Simulation summary

| Compound | Space group | Functional | Remark | Excess enthalpy over a mechanical mixture of Cm LaLu5Al2O12 and Cm LaLu5Sc2O12 [meV per atom] |
|---|---|---|---|---|
| LaLu5ScAlO12 | #8 | DFT (PBEsol) | doubtful: the cell and its end members may not have kept one structure | 22.89 |